Calculated properties

DFT-r2SCAN run on hexagonal ditantalum nitride (space group P3̄1m), (112̄0) slab, 5.3 Å film finished: electron work function = 3.92 eV
DFT-PBEsol run on L12 TaCo₃ (space group Pm3̄m), (311) slab, 4.3 Å film finished: electron work function = 4.55 eV
DFT-PBEsol run on YbCu2Si2 (space group I4/mmm), (100) surface, 5.9 Å film finished: electron work function = 4.28 eV
DFT-r2SCAN run on HfAgZn (space group P6̄m2), (112̄0) slab, 6.8 Å film finished: electron work function = 4.47 eV
DFT-r2SCAN run on Pd3AsSe (space group C2/m), (001) surface, 12.8 Å film finished: electron work function = 4.98 eV
DFT (LDA) run on Nb₂W₃Mo₆ (space group C2/m), (110) slab, 8.8 Å film finished: electron work function = 4.17 eV
MGGAC run on HfSn₄SSe₉, Al-on-Sn substitution (site 2 of 4) in a sheet, 12.5% Al (remark: doubtful) finished: electron work function = 6.78 eV
MGGAC run on CsRu₂As₂ (space group I4/mmm), (101) slab, 15.5 Å film finished: electron work function = 4.01 eV
HSEsol run on Ti₂NbSb, thin film exposing the (110) face, about 10 Å thick (on the ordered crystal's own axes), with As for the outermost Sb finished: electron work function = 4.20 eV
DFT-HSE06 run on Zr₂PtSi₂Ge (space group Pmn2₁), (100) slab, 4.0 Å film finished: electron work function = 4.66 eV
DFT-r2SCAN run on LaYNi₂Ge₄ (space group Amm2), (110) slab, 4.4 Å film finished: electron work function = 3.75 eV
optB88-vdW run on HfZrZn₄, thin film exposing the (100) face, about 8 Å thick ({11-20} on the underlying hexagonal axes), with Cd for the outermost Zn finished: electron work function = 4.50 eV
DFT (LDA) run on Hf₂SeTe₃ (space group Pm), free-standing 2D crystal, 1 layer (remark: doubtful) finished: electron work function = 5.07 eV
DFT-r2SCAN run on La₄Ag₂O (space group I4/mmm), (001) slab, 15.1 Å film finished: electron work function = 2.29 eV
DFT-PBEsol run on silicon arsenide (SiAs), neutral antisite As on the Si sublattice (site 2 of 3) in a sheet, 36-atom cell finished: electron work function = 4.06 eV
BLYP run on AuAsTe4 (space group C2/m), (010) surface, 8.4 Å film finished: electron work function = 3.96 eV